* amorphous Ga-Zn oxide (Ga:Zn = 1:2), Ga atom (bonded to 4 O; 2.49 Å from the defect) at an O vacancy (charge +2; the missing O was bonded to 2 Ga and 2 Zn; nearest metals Zn at 2.1 Å, Ga at 2.2 Å, Ga at 2.5 Å, Zn at 2.6 Å and Zn at 3.1 Å): HSE06 on r²SCAN geometries (remark: such values missed their lab check; a learned potential made the glass; includes a lasting rearrangement of the glass) ⁷¹Ga quadrupole coupling constant (C_Q) 36.6 MHz
* initially bare Si(111), with adatoms and rest atoms (2×2), after adsorbing 5.2 Br per nm², removal of one surface atom as SiBr2(g), 1.53 nm² cell: rev-vdW-DF2//r²SCAN+rVV10 (remark: not checked against measurements; a rebuilt layer, which a real surface needn't reach; an upper bound) E$_{rem}$, lowest value among the sites found, any ligands sourced from the surface 3.14 eV
* low-density a-InGaZnO$_{4}$ (ρ = 5.53 g/cm³), O atom (bonded to 1 In, 1 Ga and 1 Zn; 3.42 Å from the defect) at interstitial H (charge +1; as a hydroxyl; nearest metals Zn at 2.4 Å, Ga at 2.7 Å, Zn at 2.8 Å, Ga at 2.8 Å and Zn at 2.9 Å): r2SCAN meta-GGA (remark: not checked against measurements; a learned potential made the glass; without the cell's charged background, about 0.2 eV higher per unit of positive charge; with the core hole its sign may differ) initial-state chemical shift of the O 1s binding energy from its mean in the defect-free film -0.10 eV, initial-state O 1s core-level binding energy shift relative to the same atom in the defect-free structure -0.23 eV
* TaN [P-62m], Ga migration by the vacancy mechanism, on Ta's site, paired with a vacancy of Ta: optB86b-vdW on r²SCAN geometries (remark: not checked against measurements; may not be converged with the cell's size) E$_{b}$(solute–vacancy), with E$_{b}$ > 0 for attraction -0.17 eV
* V_P + H near the Al$_{2}$O$_{3}$/InP(001) interface with In termination, 2.0 Å into the InP from interface 1, the upper cation-terminated (001) face of InP against Al2O3: HSE06 hybrid DFT (remark: one site in one model; the passivant doesn't stay bonded at the defect; includes a wider rearrangement of the stack; its depth differs with its charge; not checked against measurements) binding energy of H relative to a free H atom (positive if bound), charge state +2 before and after binding 3.32 eV
* B1-phase ZnO with Li occupying 16.7% and Y occupying 16.7% of cation sites, stress-free, one quasi-random Zn32Li8Y8O48 cell: r2SCAN meta-GGA (remark: not checked against measurements) a-axis lattice parameter 4.370 angstrom
* amorphous SiO$_{2}$ with 4.1×10¹⁴ F atoms/cm², etch step (*O)SiF3 + H(g) → *O• + SiHF3(g) (H• breaking the last Si-O back bond, from the Si side; once the site has reacted with 2 HF), at a site where one Si atom starts bonded to F at 1.56, F at 1.57, F at 1.57, O at 1.60 Å, 1.45 nm² cell: ωB97M-V//r²SCAN+rVV10 with a CCSD(T) cluster correction (remark: not checked against measurements; one patch of a glass that a learned potential made; one site of one small amorphous model; the surface is metastable, as it has a lower form) energy of adsorption before the reaction step (negative if bound) 0.01 eV
* ferroelectric orthorhombic zirconium(IV) oxide, molybdenum-for-zirconium substitution ($\mathrm{Mo_{Zr}}$): HSE06 hybrid DFT (remark: less sure for a partly filled d or f shell; a charge may not be stable; the host's gap may be too narrow) (+2/+1) level relative to the valence band maximum 2.35 eV, (+2/+1) level's depth below the conduction band minimum 3.18 eV, (+1/0) level relative to the valence band maximum 2.59 eV, (+1/0) level's depth below the conduction band minimum 2.94 eV
* beta-trisilicon tetranitride, lead-for-silicon substitution ($\mathrm{Pb_{Si}}$), charge -1, spin 1/2, about Cs symmetry, nucleus: Pb with 4 N at 2.12 to 2.15 Å, part of the defect and with the most spin: HSE06 hybrid DFT (remark: this charge is never the stable one; the isotropic part lacks core polarization) lead-207 (²⁰⁷Pb) principal hyperfine value, smallest in size 33745 MHz, intermediate principal value of the ²⁰⁷Pb hyperfine tensor, ordered by magnitude 33815 MHz, largest-magnitude principal value of the ²⁰⁷Pb hyperfine tensor 33868 MHz
* P42/nmc tetragonal Hf$_{0.5}$Zr$_{0.5}$O$_{2}$ containing 12.5% aluminum and 6.25% molybdenum on the metal sites, stress-free, one quasi-random Hf13Zr13Al4Mo2O64 cell: HSE06 hybrid DFT (remark: the same calculation in r2SCAN+rVV10 missed its lab check; the tetragonal cell is distorted, and is tetragonal only on average) mean static dielectric constant at fixed strain 28.6, smallest eigenvalue of the static ε$_{r}$ tensor at zero strain change 18.2, intermediate principal static dielectric constant (strain-clamped) 30.2, highest principal static k value at fixed strain 37.3
* an O vacancy near the interface of SiO2 on the polar faces of 4H-SiC, 5.0 Å into the amorphous SiO2 from interface 1, the Si face, (0001), of 4H-SiC against SiO2: r2SCAN meta-GGA (remark: one site in one model; shallow levels aren't counted) stable charge state across the 4H-SiC band gap 0.00 e
* amorphous porous organosilicate (SiCOH) with a 2:3 molar ratio of methyl groups to silicon (Si$_{27}$C$_{18}$O$_{45}$H$_{54}$ structural model), reaction Si-CH3 + HBr → Si-Br + CH4 of one molecule with one Si-CH3 bond, mean over 3 typical bonds: rev-vdW-DF2 on r²SCAN+rVV10 geometries (remark: the same calculation in r2SCAN+rVV10 missed its lab check on reaction energies; the glass is a bond-switching model) E(reacted glass) + E(gas-phase by-product) − E(pristine glass) − E(gas-phase reactant) -0.92 eV
* IrH(PF$_{3}$)$_{4}$(a) → Ir(PF$_{3}$)$_{4}$(a) + H(a) on the Ir(111) surface with a preadsorbed nitrogen density of 3.7 atoms/nm², 1.61 nm² cell: optB88-vdW//rev-vdW-DF2 (remark: the same calculation in rev-vdW-DF2 missed its lab check on clean surfaces' barriers; an adsorbed state may be short-lived; the barrier may be too low, as DFT didn't follow the whole path) forward barrier E$_{a}$,fwd, referenced to the adsorbed reactant 0.51 eV, reverse barrier referenced to the products adsorbed separately 1.04 eV
* pristine (0001) facet of Ti, ordered monolayer of the thiol C10H5F17S (R-SH → RS* + ½ H2, R = 1H,1H,2H,2H-perfluorodecyl), 2.69 molecules per nm², 1 per cell: rev-vdW-DF2 (remark: r2SCAN+rVV10's magnetism here may be an artefact; without spin, though the layer may be magnetic) number of gauche defects in the tails 1 per cell, average number of bonds to the surface 4 per molecule, average distance from the adsorbate's S to the surface Ti atoms it is bonded to 2.61 angstrom
* As vacancy near the interface of pseudomorphic Al$_{0.25}$Ga$_{0.75}$As on GaAs(001), 0.7 Å into the GaAs from interface 1, at a site bonded to 4 Ga, Fermi level at the VBM of GaAs, against grey As: HSE06 hybrid DFT (remark: one site in one model; not checked against measurements) E^f (q = +3) 3.17 eV, E^f (q = +2) 3.26 eV, E^f (q = +1) 3.02 eV, E^f (q = 0) 3.76 eV, E^f (q = -1) 4.36 eV
* ferroelectric orthorhombic (Pca2_1) Hf$_{0.5}$Zr$_{0.5}$O$_{2}$(111) sandwiched between short-circuited Ir(111) electrodes, 6 cation planes thick, ordered alloy, fcc Ir strained to fit the film, abrupt single-domain model, polarization counted from cubic fluorite, with 1/2 O removed and 1/2 N added for each outermost cation at its top interface, polarized toward the top interface, at the interface that the polarization points toward: r²SCAN+rVV10 (remark: not checked against measurements) distance between the film's outermost cation plane and the first electrode plane 2.61 angstrom, rumpling of the electrode's first atomic plane 0.10 angstrom, areal charge density σ of the nearer electrode half from Bader analysis -0.48 e/nm², average Bader charge of the film's outermost N atoms -1.25 e, average Bader charge of the film's outermost O atoms -1.28 e, furthest extent of the film's nitrogen beyond its last cation layer towards the electrode 1.26 angstrom
* SiH$_{2}$I$_{2}$* on Ni/Si-terminated NiSi(111) precovered with 2.6 PF$_{3}$/nm², 1.16 nm² cell: rev-vdW-DF2 (remark: this method missed its lab check on clean surfaces; it may split as it lands; an adsorbed state may be short-lived) adsorption energy difference from the bare surface (positive if weaker) 0.22 eV
* bare InP(110), N atom (bonded to P and 3 In of the surface) of reacted NF3 (split into N (on In and P), 2 × F (on P) and F (on In)), coverage 0.68 per nm²: r²SCAN on r²SCAN+rVV10 geometries (remark: other products may be lower) ground-state QTAIM charge of N -1.75 e, final-state Bader charge of N, including the core-hole charge -1.46 e, core-hole-induced increase in the adsorbate's Bader electron count (overestimates CT) 0.63
* hafnon (hafnium(IV) silicate), oxygen vacancy paired with a silicon-on-hafnium antisite defect ($\mathrm{V_{O}}$–$\mathrm{Si_{Hf}}$), in its lowest form at each charge: HSE06 hybrid DFT (remark: its two charges lie on unlike sites or axes; not checked against measurements) CTL (+2/0) referenced to the valence band edge, cell volume changed hydrostatically by -1.5% 3.800 eV, CTL (+2/0) referenced to the valence band edge, cell volume changed hydrostatically by +1.5% 3.779 eV, thermodynamic transition level ε(+2/0) relative to the valence band maximum under -2% biaxial strain in the (001) plane 3.879 eV, thermodynamic transition level (+2/0) relative to the valence band maximum, uniaxial stress along [100] giving -1% strain, energetically preferred orientation 3.823 eV, thermodynamic transition level (+2/0) relative to the valence band maximum, uniaxial stress along [100] giving +1% strain, energetically preferred orientation 3.787 eV
* β-phase Ga$_{2}$O$_{3}$ (C2/m) at a doping level of 1.6×10²¹ cm⁻³ (P substituting for 4.17% of the Ga atoms), periodic array of neutral dopants, site beside 4 O, at the undoped r2SCAN lattice, site symmetry m, no spin-orbit coupling: r2SCAN meta-GGA (remark: not checked against measurements; another form is close in energy, and other methods may prefer it; one dopant per cell can't show mixed charge states) no. of free carriers per dopant (host conduction or valence band) 0.00
* amorphous In-Ga mixed oxide with a molar In-to-Ga ratio of 3:1, O atom (of a hydroxyl; neighbours In at 2.29 Å (which has 6 O), In at 2.40 Å (6 O), In at 2.44 Å (6 O); H at 0.981 Å; 0.98 Å from the defect) at interstitial H (charge +1; as a hydroxyl; nearest metals In at 2.5 Å, In at 2.7 Å, In at 2.9 Å, In at 3.2 Å and In at 3.3 Å), 1 eV broadening, energy scale calibrated to ZnO's measured peak: LAK with a full core hole on r²SCAN geometries (remark: such values missed their lab check; a learned potential made the glass) onset energy of the oxygen K-edge NEXAFS spectrum at the 0.25 Mb level 532.99 eV, O K-edge absorption centroid position in the 528–548 eV window 538.80 eV, oxygen K-edge absorption peak energy (1st of 2 peaks) 535.9 eV, O K-edge photoabsorption peak location (no. 2 of 2) 539.5 eV
* gaseous SbCl2(OSiMe3), name: dichloro(trimethylsiloxo)antimony: G0W0@ωB97X-D3(BJ)//ωB97X-D3(BJ) (remark: not checked against measurements) ionization energy of occupied level 8, counted from the highest, degenerate levels grouped 13.0 eV, ionization energy of occupied level 9, counted from the highest, degenerate levels grouped 13.7 eV, ionization energy of occupied level 10, counted from the highest, degenerate levels grouped 14.1 eV, ionization energy of occupied level 11, counted from the highest, degenerate levels grouped 14.5 eV, ionization energy of occupied level 12, counted from the highest, degenerate levels grouped 14.7 eV, ionization energy of occupied level 13, counted from the highest, degenerate levels grouped 16.1 eV
* RhCl(PF3)* → Rh(PF3)* + Cl* on Rh(100): rev-vdW-DF2 (remark: this method puts whole depositions too far uphill; a ligand is bound by another atom than usual) reaction energy for separately adsorbed reactants and products -0.22 eV
* reaction SiH3Cl* → SiH2Cl* + H* on Si-terminated MnP-type RhSi(011) (axes b < a < c) precovered with 4.4 PF3 per nm², 1.58 nm² cell: harmonic transition-state theory on optB88-vdW//rev-vdW-DF2 (remark: the same calculation in rev-vdW-DF2 missed its lab check on clean surfaces' barriers) log10(k$_{rev}$/s⁻¹) at 300 °C, per site at unit coverages 7.6
* O-doped AlSb (F-43m, 2.7×10²⁰ cm⁻³, 1.56% of Sb sites substituted), periodic array of neutral dopants, at the undoped r2SCAN+rVV10 lattice, site symmetry 3m, no spin-orbit coupling: r2SCAN meta-GGA (remark: not checked against measurements; one dopant per cell can't show mixed charge states) no. of free carriers per dopant (host conduction or valence band) 0.00
* subsurface interstitial B under the Al-terminated θ-CuAl2(001) surface, 1.4 B atoms/nm², most stable site 2.15 to 5 Å deep: BEEF-vdW on rescaled rev-vdW-DF2 geometries (remark: the same calculation in rev-vdW-DF2 missed its lab check on pure metals) B absorption energy E$_{abs}$ referenced to gas-phase BH$_{3}$ − 3/2 H$_{2}$ (negative values are exothermic) 0.19 eV, energy relative to adsorbed B 0.20 eV
* amorphous In-Zn mixed oxide with a molar In-to-Zn ratio of 1:1, O atom (bonded to 1 In and 3 Zn; 2.99 Å from the defect) at interstitial H (charge -1; as a hydroxyl; nearest metals Zn at 2.4 Å, Zn at 2.5 Å, Zn at 2.8 Å, Zn at 2.8 Å and Zn at 2.8 Å): LAK on r²SCAN geometries (remark: such values missed their lab check; a learned potential made the glass; it may ionize in a larger cell; metals trap two of the electrons, and in HSE06 such forms are almost never as stable as charge +1) ¹⁷O quadrupolar coupling constant C_Q -2.49 MHz
* 4H-carborundum, fluorine-for-carbon substitution paired with a carbon-on-silicon antisite defect ($\mathrm{F_{C}}$–$\mathrm{C_{Si}}$), on the hexagonal site of Si and the quasi-cubic site of C, net spin 1 μB at charge 0 and 0 μB at charge -1: HISS mass-weighted structural difference ΔQ = (Σ m$_{i}$ ΔR_i²)^½ between charge states 0 and -1 1.23 amu^½ Å, ΔR$_{max}$ between charge states 0 and -1 0.25 angstrom
* amorphous In-Zn mixed oxide with a molar In-to-Zn ratio of 1:3, Zn atom (bonded to 4 O; 2.72 Å from the defect) at interstitial H (charge -1; as a hydroxyl; nearest metals In at 2.5 Å, Zn at 2.5 Å, Zn at 2.6 Å, Zn at 2.6 Å and Zn at 2.7 Å): LAK on r²SCAN geometries (remark: such values missed their lab check; a learned potential made the glass; it may ionize in a larger cell; metals trap two of the electrons, and in HSE06 such forms are almost never as stable as charge +1; includes a lasting rearrangement of the glass) electric quadrupole interaction constant C_Q(⁶⁷Zn) 20.4 MHz
* amorphous In-Ga mixed oxide with a molar In-to-Ga ratio of 2:1, Ga atom (with a share of the trapped electrons; neighbours O at 1.80, 1.85 and 1.86 Å; nearest metal In at 2.63 Å; 3.66 Å from the defect) at interstitial H (charge -1; as a hydroxyl; nearest metals In at 2.6 Å, In at 2.6 Å, In at 2.6 Å, Ga at 2.8 Å and In at 2.9 Å): r2SCAN meta-GGA (remark: a learned potential made the glass; it may ionize in a larger cell; metals trap two of the electrons, and in HSE06 such forms are almost never as stable as charge +1) change in atomic-sphere s occupancy Δn$_{s}$ (same atom, with the defect minus without) 0.05
* a-InGaZnO (In:Ga:Zn = 1:3:6), Zn atom (bonded to 4 O; 3.93 Å from the defect) at an O vacancy holding one H (charge +1; as H on metal; the missing O was bonded to 1 Ga and 2 Zn; nearest metals Zn at 1.8 Å, Ga at 1.8 Å, Ga at 2.8 Å, Zn at 2.9 Å and Zn at 3.4 Å): HSE06 on r²SCAN geometries (remark: such values missed their lab check; a learned potential made the glass) electric quadrupole interaction constant C_Q(⁶⁷Zn) -25.5 MHz
* zinc blende AlN co-doped with 12.5% Li and 12.5% V on the cation sites, stress-free, one quasi-random Al36Li6V6N48 cell: r²SCAN+rVV10 cell volume normalized per cation site 21.19 Å^3